LaGe2NbO8 in I-4m2
functional: DFT-r2SCAN
density: 5.489 g/cm³
mean distance to the nearest neighbour: 1.840 Å
lattice constant a: 7.001 Å
lattice constant c: 6.234 Å
mean distance from the La site to its 8 nearest neighbours: 2.420 Å

AlBN2 in #156, -1% biaxial strain parallel to (0001)
functional: DFT-HSE06
computed band gap: 5.52 eV

LiGeSb in P63mc
functional: DFT-HSE06
computed band gap: 0.00 eV

Cu2HgSiS4 in Pc, +3% shear strain between [001] and [010]
functional: DFT-HSE06
computed band gap: 1.95 eV

SnCuCo2 in #123
functional: DFT-PBEsol
density of states within about 0.4 eV of the Fermi level: 1.123 states/eV per atom
spin polarisation near the Fermi level: -54.15 %
highest zone-centre vibration of the computed cell: 275.6 cm⁻¹
largest spin moment on one atom: 0.648 μB

chalcopyrite MgGeP2, +2% biaxial (100) strain at constant perpendicular cell length
functional: SevenNet-0 (machine-learned potential)
energy relative to the unstrained cell: 6.990 meV/atom
mean in-plane stress, positive in tension: 2.369 GPa

AlGaScN3 in #156, under uniaxial strain of -1% in the [1-100] direction
functional: DFT-r2SCAN
volume: 9.7 Å³/atom

RhMnCaAs2 in #22
functional: SG4
density of states within about 0.4 eV of the Fermi level: 0.618 states/eV per atom